Simulation summary

| Compound | Case | Theory | Remark | Result |
|---|---|---|---|---|
| elementary step *SiCl₂N(C(CH₃)(NCH₃))(CH₃) → *SiClN(C(CH₃)(NCH₃))(CH₃) + *Cl over IrSi(011) (Si-terminated, cell with b < a < c) | - | rev-vdW-DF2 | this method missed its lab check | forward barrier Ea,fwd, referenced to the adsorbed reactant 0.03 eV |
| the reaction Ru(C2H5)* → Ru* + C2H5* on Ru(0001) | - | r2SCAN+rVV10//rev-vdW-DF2 | the same calculation in rev-vdW-DF2 missed its lab check | forward barrier Ea,fwd, referenced to the adsorbed reactant 0.51 eV |
| Mo–ligand bond scission in Mo((CH₃)₃CN)* forming Mo* and (CH₃)₃CN* on Mo₅Si₃(110) with Si termination | - | r2SCAN+rVV10//rev-vdW-DF2 | the same calculation in rev-vdW-DF2 missed its lab check; the saddle has no imaginary mode on a rigid slab | forward barrier Ea,fwd, referenced to the adsorbed reactant 1.63 eV |
| the reaction C2H5* → CH3CH* + H* on Al/Ni-terminated NiAl(110) | - | optB88-vdW//rev-vdW-DF2 | the same calculation in rev-vdW-DF2 missed its lab check | forward barrier Ea,fwd, referenced to the adsorbed reactant 0.88 eV |
| dissociation of adsorbed Al(CH₃)Cl₂ into adsorbed Al(CH₃)Cl and Cl on Cu(111) | - | rev-vdW-DF2 | this method missed its lab check | forward barrier Ea,fwd, referenced to the adsorbed reactant 0.27 eV; apparent activation barrier, referenced to the gas-phase reactant -0.94 eV |
| reaction Mo(PhEt)* → Mo(cyclo[C(CHCH3)CHCHCHCHCH])* + H* on Mo(110) | PhEt: ethylbenzene | rev-vdW-DF2 | this method missed its lab check | forward barrier Ea,fwd, referenced to the adsorbed reactant 0.46 eV |
| dissociation of adsorbed CHCHCHCHCCHC into adsorbed CCHCHCHCCHC and H on Ir(111) | - | optB88-vdW//rev-vdW-DF2 | the same calculation in rev-vdW-DF2 missed its lab check | forward barrier Ea,fwd, referenced to the adsorbed reactant 0.61 eV |
| reaction AlH(N(CH3)3)* → Al(N(CH3)3)* + H* on Al-terminated θ-CuAl2(001) | - | optB88-vdW//rev-vdW-DF2 | the same calculation in rev-vdW-DF2 missed its lab check; the surface itself rearranges | forward barrier Ea,fwd, referenced to the adsorbed reactant 0.26 eV |
| SiHI(ads) → SiH(ads) + I(ads) on Si-terminated NbSi₂(10-12) | - | optB88-vdW//rev-vdW-DF2 | the same calculation in rev-vdW-DF2 missed its lab check; the saddle is mainly another motion than the bond's breaking | forward barrier Ea,fwd, referenced to the adsorbed reactant 0.43 eV |
| the reaction CF2O* → CFO* + F* on Co(0001) | - | RPBE//rev-vdW-DF2 | the reactant is unbound in this method, so this means little | forward barrier Ea,fwd, referenced to the adsorbed reactant 0.13 eV |
| the reaction NH2N* → NH2* + N* on N/Ti-terminated TiN(100) | - | r2SCAN+rVV10//rev-vdW-DF2 | the same calculation in rev-vdW-DF2 missed its lab check | forward barrier Ea,fwd, referenced to the adsorbed reactant 1.24 eV |
| reaction Rh(acac)3* → Rh(CH3C(O)CHC(CH2)O)(acac)2* + H* on Rh(111) precovered with 23.5 B per nm² | 1.57 nm² cell, acac: acetylacetonate | rev-vdW-DF2 | this method missed its lab check on clean surfaces' barriers; the surface itself rearranges; the layer has a lower arrangement that the search missed; the search may have missed a lower arrangement of the layer | forward barrier Ea,fwd, referenced to the adsorbed reactant 0.92 eV |